First-principles data

Calculations on La2O2(O2) in P21/m (no spin) with r2SCAN0 yield a theoretical band-gap energy of 6.19 eV.

Measurements on Ca5In2Sb6 (Pbam) find an optical gap of 0.64 eV (Ca5Ga2As6 type, optical absorption). With r2SCAN+rVV10, we obtain for Ca5In2Sb6 in Pbam a theoretical band-gap energy of 0.38 eV.

Calculations on La4Bi2Te in I-42d with r2SCAN+rVV10 yield a theoretical band-gap energy of 0.00 eV.

Calculations on AgZn2InSe4 in Pmn21 with HSE06 yield a theoretical band-gap energy of 1.60 eV.